Formula	System	Functional	Remark	Result
a regular Ga-O bond near the interface of Al2O3 on Al0.25Ga0.75N(0001)	0.1 Å into the amorphous Al2O3 from interface 1, the Ga face, (0001), of Al0.25Ga0.75N against Al2O3, total charge 0, reaction: Ga-O + H2 → Ga-H + H-O	RPBE	one path at one site in one model; not checked against measurements	initial-state energy relative to the isolated neutral site and gas-phase H$_2$ 2.17 eV; TS energy referenced to the separated reactants, neutral site and gas-phase H$_2$ 3.32 eV; E$_{FS}$ − E(site⁰) − E(H$_2$, gas) 2.82 eV
oxygen vacancy near the interface of silicon (001) with HfSiO$_4$	0.9 Å into the amorphous HfSiO4 from interface 1, the upper (001) face of Si against HfSiO4, total charge 0, reaction: Si-Si + H2 → Si-H + H-Si	DFT-r2SCAN	one path at one site in one model; not checked against measurements	initial-state energy relative to the isolated neutral site and gas-phase H$_2$ 0.22 eV; TS energy referenced to the separated reactants, neutral site and gas-phase H$_2$ 1.65 eV; E$_{FS}$ − E(site⁰) − E(H$_2$, gas) -0.36 eV
an O vacancy near the interface of SiO2 on relaxed Si0.5Ge0.5(001)	0.1 Å into the Si0.5Ge0.5 from interface 1, total charge 0, reaction: Si-Si + H2 → Si-H + H-Si	DFT-HSE06	one path at one site in one model; the reactants have a lower arrangement; not checked against measurements	initial-state energy relative to the isolated neutral site and gas-phase H$_2$ 0.74 eV
a regular Hf-O bond near the interface of orthorhombic Hf0.5Zr0.5O2(100) on amorphous Al2O3	0.0 Å into the amorphous Al2O3 from interface 1, total charge 0, reaction: among the atoms of Hf-O + H2, a step that breaks Hf-O and H-H and forms Zr-H, Al-H and O-H	r2SCAN+rVV10	one path at one site in one model; not checked against measurements	initial-state energy relative to the isolated neutral site and gas-phase H$_2$ 0.17 eV; E$_{FS}$ − E(site⁰) − E(H$_2$, gas) 0.83 eV